{"formula": "SiO2(101) (α-cristobalite, 4.9 single silanols/nm²)", "case": "band of the O-H stretch of weakly hydrogen-bonded OH bonded to Si (the lower in wavenumber of 2 such; one mode per cell) at the reacting site after the step O-SiMe3* + AlMe3 → O-AlMe2* + SiMe4 (earlier: SiMe3(NMe2) binds at O-H and loses NMe2 as HNMe2), 1.6 nm² supercell", "xc": "rev-vdW-DF2", "remark": "not checked against measurements; the product may have lower forms", "infrared intensity per cell for polarization perpendicular to the surface [km/mol]": 94}